Calculated properties

WTi₂O₆ (P-31m, #162) by hybrid DFT (HSE06) -> computed bandgap energy 0.00 eV